Simulation summary

Compound & Symmetry & Case & Functional & Remark & Result \\
\hline
VW3 & Fm-3m & (110) surface, 4.4 Å film & LDA & doubtful & density of states N(E) averaged over approximately E_F ± 0.2 eV 1.163 states/eV per atom \\
Sr5MgIn4 & - & (110) film, about 9 Å thick & HSE06 & - & density of states N(E) averaged over approximately E_F ± 0.2 eV 0.663 states/eV per atom \\
orthorhombic Nb5 Sn1 & Cmmm & - & AM05 & - & density of states N(E) averaged over approximately E_F ± 0.2 eV 0.878 states/eV per atom \\
hexagonal Au2 La3 Mg3 Pd1(10-10) & P-62m & 20.1 Å thick film & HSE06 & - & density of states N(E) averaged over approximately E_F ± 0.2 eV 0.716 states/eV per atom \\
NbVB & I4/mmm & (100) surface, 8.2 Å film & r2SCAN+D3(BJ) & - & density of states N(E) averaged over approximately E_F ± 0.2 eV 0.700 states/eV per atom \\
MgAg3Zn3 & - & (0001) film, about 9 Å thick (on the ordered crystal's own axes), with Hg for the outermost Ag & PBEsol & - & density of states N(E) averaged over approximately E_F ± 0.2 eV 0.329 states/eV per atom \\
tetragonal Mo4 Ta5 W1(1 1 0) & P4/mmm & 9.0 Å thick film & HSE06 & doubtful & density of states N(E) averaged over approximately E_F ± 0.2 eV 0.523 states/eV per atom \\
tetragonal C3 Si2 W1(1 0 0) & I-4m2 & 9.3 Å thick film & HSE06 & - & density of states N(E) averaged over approximately E_F ± 0.2 eV 0.127 states/eV per atom \\
tetragonal Rh2 Ta1 Zn1(1 0 0) & I4/mmm & 8.1 Å thick film & PBEsol & - & density of states N(E) averaged over approximately E_F ± 0.2 eV 0.764 states/eV per atom \\
Ta10Nb3 & P-1 & (010) surface, 16.2 Å film & HSE06 & - & density of states N(E) averaged over approximately E_F ± 0.2 eV 1.004 states/eV per atom \\
rhombohedral Ag2 Al1 Y4 Zn1(10-10) & R-3m & 5.8 Å thick film & rev-vdW-DF2 & - & density of states N(E) averaged over approximately E_F ± 0.2 eV 0.951 states/eV per atom \\
hexagonal Al1 B6 Hf2(10-10) & P6/mmm & 18.5 Å thick film & LDA & - & density of states N(E) averaged over approximately E_F ± 0.2 eV 0.250 states/eV per atom \\
hexagonal Hf2 S1(11-20) & P6_3/mmc & 5.0 Å thick film & BEEF-vdW & - & density of states N(E) averaged over approximately E_F ± 0.2 eV 1.138 states/eV per atom \\
trigonal In3 Ni1 Pd1 & P-3m1 & - & HISS & - & density of states N(E) averaged over approximately E_F ± 0.2 eV 0.243 states/eV per atom \\
tetragonal Bi1 In1 Sn1(1 0 0) & I4mm & 5.4 Å thick film & r2SCAN & doubtful & density of states N(E) averaged over approximately E_F ± 0.2 eV 0.415 states/eV per atom \\
tetragonal Fe4 Mn1 Ni5(1 1 0) & P4/m & 3.9 Å thick film & r2SCAN & - & density of states N(E) averaged over approximately E_F ± 0.2 eV 0.676 states/eV per atom; spin polarisation of the electronic states near the Fermi level -53.67 %; maximum spin magnetic moment on a single atom 3.649 μ_B \\
tetragonal Ga1 Ti1 & I4_1/amd & - & r2SCAN & - & density of states N(E) averaged over approximately E_F ± 0.2 eV 0.688 states/eV per atom \\
rhombohedral Ir2 Pd1 Y4 & R-3m & - & r2SCAN+SOC & - & density of states N(E) averaged over approximately E_F ± 0.2 eV 0.497 states/eV per atom \\
LaRh2P2 & P4/nmm & (100) surface, 10.4 Å film & PBEsol & - & density of states N(E) averaged over approximately E_F ± 0.2 eV 0.482 states/eV per atom \\
Yb3Co & Pnma & (100) surface, 10.7 Å film & r2SCAN+rVV10 & - & density of states N(E) averaged over approximately E_F ± 0.2 eV 7.624 states/eV per atom \\
orthorhombic Ir1 Ni1 Y2 & Amm2 & - & r2SCAN & - & density of states N(E) averaged over approximately E_F ± 0.2 eV 0.611 states/eV per atom; avg. Fermi velocity v_F 3.998 10⁵ m/s \\
orthorhombic As3 Ba2 Ta1(1 0 0) & Cmcm & 12.8 Å thick film & r2SCAN & doubtful & density of states N(E) averaged over approximately E_F ± 0.2 eV 0.305 states/eV per atom \\
tetragonal As1 Cu1 F1 Sr1 & P4/nmm & - & PBEsol & - & density of states N(E) averaged over approximately E_F ± 0.2 eV 0.374 states/eV per atom \\
trigonal Co1 Ni4 Pd1(11-20) & P3m1 & 6.3 Å thick film & r2SCAN & - & density of states N(E) averaged over approximately E_F ± 0.2 eV 1.078 states/eV per atom; spin polarisation of the electronic states near the Fermi level -69.99 %; maximum spin magnetic moment on a single atom 2.081 μ_B \\
orthorhombic Al1 O4 W1 & Cmmm & - & HSE06 & - & density of states N(E) averaged over approximately E_F ± 0.2 eV 0.046 states/eV per atom \\
orthorhombic CV2(1 1 0) & - & 10.6 Å thick film & PBEsol & - & density of states N(E) averaged over approximately E_F ± 0.2 eV 0.873 states/eV per atom \\
rhombohedral Cu2 Mg1 Zn4(0001) & R-3m & 12.4 Å thick film & PBEsol & - & density of states N(E) averaged over approximately E_F ± 0.2 eV 0.298 states/eV per atom \\
tetragonal Co2 Ni1 Pt1(1 0 0) & I4/mmm & 7.2 Å thick film & WC & - & density of states N(E) averaged over approximately E_F ± 0.2 eV 1.449 states/eV per atom; spin polarisation of the electronic states near the Fermi level -73.77 %; maximum spin magnetic moment on a single atom 1.972 μ_B \\
Mg4PdAu2 & R-3m & (0001) surface, 7.3 Å film & PBEsol & doubtful & density of states N(E) averaged over approximately E_F ± 0.2 eV 0.410 states/eV per atom \\
TaVWSi6 & Fmm2 & (010) surface, 7.9 Å film & r2SCAN+D3(BJ)-ATM & - & density of states N(E) averaged over approximately E_F ± 0.2 eV 0.560 states/eV per atom \\
trigonal Mg6 Pd2 Zn1(11-20) & P-3m1 & 4.6 Å thick film & HSE06 & doubtful & density of states N(E) averaged over approximately E_F ± 0.2 eV 0.439 states/eV per atom \\
Zr3RhN & Cmcm & - & HSE06 & - & density of states N(E) averaged over approximately E_F ± 0.2 eV 0.344 states/eV per atom \\